Computed values

thermal ALD of Rh on Rh(211) using CpRh(butadiene) followed by O$_3$ and then H$_2$, doses: 10 Pa for 2 s then 100 Pa for 10 s then 100 Pa for 10 s, with 5 s purges / a mean-field microkinetic model on rev-vdW-DF2 (worse than guessing on published processes) (remark: this model missed its lab check; every site acts as a step edge in the model; the precursor already loosens a ligand as it lands; the model has no sink for the precursor's carbon, so any that stays limits growth; saturation is unsure, as dense layers rebuild the surface; the precursor may go on decomposing, so the real window may end far lower; the film may be impure) / onset temperature of the ALD window in a scan from 50 to 400 °C: 150 °C
Cu thermal ALD process [CuI]3/H$_2$ on Cu(111), doses: 10 Pa for 2 s then 100 Pa for 10 s, with 5 s purges / a mean-field microkinetic model on r²SCAN+rVV10//rev-vdW-DF2 (worse than guessing on published processes) (remark: this model missed its lab check; growth may be false or begin too cold, as the functionals may put it too far downhill) / onset temperature of the ALD window in a scan from 50 to 400 °C: 325 °C / upper temperature limit of the ALD window (scanned from 50 to 400 °C): 400 °C
thermal ALD of MoSi2 on Mo/Si-terminated tetragonal MoSi2(110) from MoCl4, then Si2H6, doses: 10 Pa for 2 s then 100 Pa for 10 s, with 5 s purges / a mean-field microkinetic model on rev-vdW-DF2 (worse than guessing on published processes) (remark: this model missed its lab check; the precursor may go on decomposing, so the real window may end far lower; a dose's limit may be the assumed depth at some temperatures) / onset temperature of the ALD window in a scan from 50 to 400 °C: 200 °C / upper temperature limit of the ALD window (scanned from 50 to 400 °C): 400 °C
thermal ALD of NiSi on the Ni/Si-terminated NiSi(010) surface (axes b < a < c), with Ni(N,N,N′,N′-tetramethylethylenediamine)Cl$_2$ as the first and SiH$_2$Cl$_2$ as the second reactant, doses: 10 Pa for 2 s then 100 Pa for 10 s, with 5 s purges, tmeda: tetramethylethylenediamine / a mean-field microkinetic model on optB88-vdW//rev-vdW-DF2 (worse than guessing on published processes) (remark: this model missed its lab check; growth from the precursor alone may be false; the model has no sink for the precursor's carbon, so any that stays limits growth; some by-products' volatility is assumed; saturation is unsure, as dense layers rebuild the surface; a dose's limit may be the assumed depth at some temperatures) / onset temperature of the ALD window in a scan from 50 to 400 °C: 75 °C